reaction SiH3N(CH3)2* → N(CH3)2* + SiH3* on Si-terminated PtSi(011) (axes b < a < c) precovered with 5.1 F per nm², simulation cell of 1.58 nm² in the surface plane; r²SCAN+rVV10//rev-vdW-DF2 (remark: the same calculation in rev-vdW-DF2 missed its lab check on clean surfaces' barriers; the surface itself rearranges; the layer rearranges into a higher form than its reference, and a lower one may exist; it binds differently on the clean surface); transition-state destabilization relative to the clean surface, both energies referenced to the gas (positive = less stable): 1.24 eV
interstitial H in amorphous Ga-Sn-Zn-O with an Ga:Sn:Zn atomic ratio of 1:2:4, per-site values, averaged; HISS (remark: a learned potential made the glass; not checked against measurements; leaves out levels buried in the valence band, so may be too shallow); filled Kohn-Sham defect level relative to the conduction band minimum, charge -1, as a hydroxyl beside two trapped electrons: -1.79 eV
β-gallium oxide, Co_Ga, 6-fold O-coordinated Ga site, mean distance 2.00 Å, total magnetic moment 2 μB for q = 0 and 3 μB for q = -1, metastable configuration for q = 0; DD-r²SCAN (remark: a lower electronic state was found); transition level ε(0/-1) measured from the VBM: 2.52 eV; transition level ε(0/-1) measured down from the CBM: 3.02 eV
the reaction Ni(CH3C(O)CHC(CH2)O)* → Ni* + CH3C(O)CHC(CH2)O* on Al-terminated Ni2Al3(10-11); rev-vdW-DF2 (remark: this method puts whole depositions too far uphill); reaction energy for separately adsorbed reactants and products: -0.70 eV
a-GaZnO (Ga:Zn = 5:1), O atom (neighbours Ga at 1.79 Å (which has 4 O), Ga at 1.91 Å (5 O), Ga at 2.01 Å (4 O); 2.52 Å from the defect) at interstitial H (charge -1; as H on metal; nearest metals Ga at 1.6 Å, Ga at 2.3 Å, Ga at 2.6 Å, Ga at 3.0 Å and Ga at 3.2 Å); DFT (r2SCAN) (remark: not checked against measurements; a learned potential made the glass; usually not the lowest form at this charge; without the cell's charged background, about 0.2 eV higher per unit of positive charge; with the core hole its sign may differ); ΔEB(O 1s, initial state) with respect to the pristine-film O average: -0.41 eV; defect-induced initial-state shift in the O 1s binding energy of the same atom: -0.52 eV
single Zn adatom at a square-microfacet (A-type) step on the Os(0001) surface; transition-state theory on RPBE with r²SCAN+rVV10's prefactor (remark: the same calculation in r2SCAN+rVV10 missed its lab check on barriers; only a scale, as the barrier is under 3 kT); adatom jump rate per path on the terrace at 25 °C: 1.4e+11 s⁻¹; adatom jump rate per path on the terrace at 100 °C: 2.4e+11 s⁻¹; adatom jump rate per path on the terrace at 250 °C: 4.4e+11 s⁻¹; adatom jump rate per path on the terrace at 400 °C: 6.1e+11 s⁻¹
layered hexagonal (held flat) AlN with Mg on 6.25% of the cation sites and W on 2.08% of the cation sites, stress-free, one quasi-random Al44Mg3WN48 cell; DFT-LDA (remark: not checked against measurements); lattice parameter a: 3.297 angstrom; lattice constant c: 4.123 angstrom
unsaturated bond on a Ge atom bonded to three other Ge atoms, close to the interface of HfO₂ on Ge(001), 0.7 Å into the Ge from interface 2, the lower (001) face of Ge against HfO2, total charge 0, reaction: among the atoms of Ge• + HCl, a step that breaks Ge-Ge, Hf-O and O-H and forms Ge-H and Hf-Cl; LC-ωPBE (remark: one path at one site in one model; an end point may not be fully relaxed; the path dips below its end; the products have a lower arrangement; not checked against measurements); final-state energy, EFS, with the bare neutral dangling bond and HCl in the gas phase as the energy zero: 0.62 eV
a-InZnO (In:Zn = 1:2), O atom (bonded to 2 In and 2 Zn; 2.87 Å from the defect) (the higher in coupling of 2 such) at an O vacancy holding one H (charge -1; as H on metal; the missing O was bonded to 2 In and 2 Zn; nearest metals Zn at 1.9 Å, In at 2.1 Å, Zn at 2.4 Å, In at 2.5 Å and Zn at 2.9 Å); LAK on r²SCAN geometries (remark: such values missed their lab check; a learned potential made the glass; it may ionize in a larger cell; metals trap two of the electrons, and in HSE06 such forms are almost never as stable as charge +1; includes a lasting rearrangement of the glass); ¹⁷O QCC (C_Q): 2.87 MHz
MeCp* → cyclo[C(CH₂)CHCHCHCH]* + H* over Ir(100); rev-vdW-DF2 (remark: this method missed its lab check); intrinsic activation energy of the surface step, from the adsorbed reactant: 0.55 eV
reaction cyclo[C(CH3)(NCH3)N(CH3)SiH]* → SiHN(C(CH3)(NCH3))(CH3)* on Ni/Si-terminated NiSi(010) (axes b < a < c); optB88-vdW//rev-vdW-DF2 (remark: the same calculation in rev-vdW-DF2 missed its lab check); intrinsic activation energy of the surface step, from the adsorbed reactant: 0.15 eV
amorphous In-Ga oxide (In:Ga = 2:1), In atom (bonded to 7 O at 2.10 to 2.52 Å), defect-free, quenched sample 4; DFT (r2SCAN) (remark: such values missed their lab check, which had only other elements; a learned potential made the glass); ¹¹⁵In quadrupole coupling C_Q (eQV_zz/h): -239 MHz; quadrupolar asymmetry parameter ηQ: 0.56
gaseous TeMe(NHtBu), name: (tert-butylamido)(methyl)tellurium; binary-encounter-Bethe (BEB) theory on Hartree-Fock orbitals with an ωB97M-V threshold (remark: not checked against measurements); kiz (Maxwellian, Te = 2 eV): 1.1e-15 m³/s; kiz (Maxwellian, Te = 3 eV): 6.5e-15 m³/s; kiz (Maxwellian, Te = 5 eV): 3.4e-14 m³/s; kiz (Maxwellian, Te = 10 eV): 1.6e-13 m³/s
transition state of the gas-phase abstraction Rh(MeCp)(chd) + Br → Rh(cyclo[C(CH2)CHCHCHCH])(chd) + HBr, doublet path; chd: 1,3-cyclohexadiene; ωB97X-D3(BJ); abs(ν_imag): 180 cm⁻¹; Σq_Hirshfeld (atoms of reactant 1): 0.21 e; summed atomic spin populations Σρ_spin of the reactant 1 fragment: 0.83
rock salt AlN with P on 2.08% of the anion sites, Al₄₈PN₄₇ supercell, zero stress; HSE06 on r²SCAN+rVV10 geometries (remark: the same calculation in r2SCAN+rVV10 missed its lab check); energy relative to the wurtzite phase: 340.4 meV per formula unit
(011̄2) InF₃ surface, reaction In(OiPr)* + F* + iPrOH(g) → In(OiPr)2* + HF(g) at a top In atom (originally bonded to 6 F), lateral cell area of 1.17 nm²; RPBE//r²SCAN+rVV10 (remark: not checked against measurements; a state may be metastable); reaction energy of ligand uptake: 1.13 eV